{"compound": "a-InGaZnO (In:Ga:Zn = 1:1:2)", "system": "Zn atom (with a share of the trapped electrons; neighbours O at 1.97 and 2.09 Å; nearest metal Ga at 2.42 Å; 1.5 Å from the defect) at an O vacancy with one H 3.4 Å away (charge -1; as H on metal; the missing O was bonded to 1 Ga and 3 Zn; the metals nearest to the vacant site are Zn at 1.5 Å, Ga at 1.6 Å, Zn at 2.8 Å, Zn at 3.3 Å and Zn at 3.4 Å)", "method": "LAK on r2SCAN geometries", "remark": "such values missed their lab check; a learned potential made the glass; metals trap two of the electrons, and in HSE06 such forms are almost never as stable as charge +1", "C_Q(⁶⁷Zn) [MHz]": 43.3, "asymmetry ηQ of the quadrupole coupling tensor": 0.52}
{"compound": "substrate-free (100) slab of 6 cation planes cut from body-centered tetragonal GaN (space group P42/mnm)", "system": "2×1 slab with H2O adsorbed on both sides, 4 per 35 Å² on each, indexed to a 5.5 × 5.5 × 3.2 Å cell", "method": "r2SCAN+rVV10", "remark": "this method missed its lab check", "surface energy per unit area (mean of both faces, relative to the crystal and free H2O at 0 K) [J/m2]": -1.50, "average adsorption energy E_ads per H2O molecule, referenced to the clean slab (negative if favourable) [eV]": -1.626}
{"compound": "a-InGaZnO (In:Ga:Zn = 1:4:1)", "system": "Ga atom (with a share of the trapped electrons; neighbours O at 1.96, 2.04, 2.07 and 2.17 Å; nearest metal Ga at 2.87 Å; 1.81 Å from the defect) at an O vacancy holding one H (charge -1; as H on metal; the missing O was bonded to 1 In and 2 Ga; nearest metals In at 1.8 Å, Ga at 1.8 Å, Ga at 2.4 Å, Ga at 3.2 Å and Ga at 3.3 Å)", "method": "HSE06 ΔSCF on r2SCAN geometries", "remark": "not checked against measurements; a learned potential made the glass; metals trap two of the electrons, and in HSE06 such forms are almost never as stable as charge +1; without the cell's charged background, about 0.2 eV higher per unit of positive charge", "Ga 2p chemical shift in binding energy, referenced to the average of all Ga sites in the defect-free film [eV]": -0.46}
{"compound": "gaseous HOBr", "system": "name: hypobromous acid", "method": "G0W0@ωB97X-D3(BJ)//ωB97X-D3(BJ)", "electron binding energy of occupied level 1, numbered downward from the highest with degenerate levels taken together [eV]": 10.6, "electron binding energy of occupied level 2, numbered downward from the highest with degenerate levels taken together [eV]": 11.3, "electron binding energy of occupied level 3, numbered downward from the highest with degenerate levels taken together [eV]": 14.1, "electron binding energy of occupied level 4, numbered downward from the highest with degenerate levels taken together [eV]": 14.8, "electron binding energy of occupied level 5, numbered downward from the highest with degenerate levels taken together [eV]": 17.7}
{"compound": "zinc-blende cadmium telluride", "space_group": "F-43m", "system": "Pd dopant on a Cd site (Pd_{Cd}), total magnetization (μB): 3 for q = +1, 2 for q = 0", "method": "DD-r2SCAN + one-dimensional multiphonon theory with HSE06 coupling", "remark": "from an extrapolated curve; near or past the s-wave limit, so it only shows fast capture; such values missed their lab check badly, and real capture can be far faster", "σp(T = 300 K) for direct multiphonon capture of a hole at a defect of charge 0 [cm²]": 6.6e-14}
{"compound": "cleavage of the Si–O bond by aqueous H2PO4⁻ in the Si(OSiH3)3-OSiH3 cluster model of SiO2", "system": "associative pathway, 3 additional explicit waters, etchant concentration 1 mol/L", "method": "LC-ωPBE-D3(BJ)/SMD//B3LYP-D4", "remark": "this method missed its lab check", "effective activation Gibbs energy at 25 °C (maximum rise above the lowest preceding minimum, reactants included) [kJ mol⁻¹]": 52.2, "common logarithm of the transition-state theory (TST) rate per bond per second in 1 molar etchant at 25 °C": 3.7}
{"compound": "O_i at the SiO2/GaN interface for both polarities of GaN", "system": "0.2 Å into the GaN from interface 1, the Ga face, (0001), of GaN against SiO2, bonded to 4 Ga at charge +2, bonded to 3 Ga at charge -2, Fermi level at the VBM of GaN, against O2 molecules", "method": "HSE", "remark": "one site in one model; not converged with the cell's size; its depth differs with its charge; not checked against measurements", "E_f (q = -1) [eV]": 2.43, "E_f (q = -2) [eV]": 5.09}
{"compound": "CF2 on vicinal-silanol-terminated α-quartz SiO2(10-10) (7.6 silanols per nm²)", "system": "molecular adsorbate, areal density 0.76 nm⁻²", "method": "rev-vdW-DF2//r2SCAN+rVV10", "remark": "the same calculation in r2SCAN+rVV10 missed its lab check; at best metastable, as a reacted form is lower in r2SCAN+rVV10", "adsorption energy E_ads (negative = exothermic) [eV]": -0.41}
{"compound": "the gas-phase protolysis TaH2Cl3 + H2 → TaH3Cl2 + HCl", "method": "transition-state theory with Eckart tunneling on ωB97M-V//ωB97X-D3(BJ)", "remark": "this method missed its lab check on rates", "base-10 logarithm of the limiting high-pressure rate constant k∞ in cm³ molecule⁻¹ s⁻¹ at 100 °C": -29.3, "base-10 logarithm of the limiting high-pressure rate constant k∞ in cm³ molecule⁻¹ s⁻¹ at 200 °C": -25.5, "base-10 logarithm of the limiting high-pressure rate constant k∞ in cm³ molecule⁻¹ s⁻¹ at 300 °C": -23.0, "base-10 logarithm of the limiting high-pressure rate constant k∞ in cm³ molecule⁻¹ s⁻¹ at 400 °C": -21.2}
{"compound": "aqueous oxidation of the Si-Si bond of SiH2(NH2)-SiH3 (a cluster model of silicon-rich nitride) by H2O2", "system": "reactants plus 3 explicit H2O, etchant conc. 1 M, multistep oxidative route", "method": "r2SCAN-D4/SMD//B3LYP-D4", "remark": "this method missed its lab check; the change with temperature is unreliable; probably overstates the barrier, as another protonated group would leave first", "common logarithm of the transition-state theory (TST) rate per bond per second in 1 molar etchant at 80 °C": 3.5}
{"compound": "HCHO* dissociation to CH2* + O* on CH2CHCHCH2/Ru(0001) with 2.0 CH2CHCHCH2 species/nm²", "system": "1.02 nm² surface supercell", "method": "RPBE//rev-vdW-DF2", "remark": "any barrier to entering the layer is left out", "transition-state energy relative to the gas-phase reactant [eV]": 0.36}
{"compound": "interface model of orthorhombic Hf0.5Zr0.5O2(100) on a-SiO2", "system": "Hf atom (bonded to 6 O at 2.03 to 2.22 Å; 2.1 Å from the defect's centre; 6.4 Å into the orthorhombic Hf0.5Zr0.5O2 from the interface) at an O vacancy (charge 0; 5.9 Å into the orthorhombic Hf0.5Zr0.5O2 from the interface) in a stack", "method": "HSE", "remark": "one small model of the interface; the alloy is an ordered stand-in", "ground-state intrinsic atomic orbital (IAO) charge on the hafnium atom [e]": 1.32}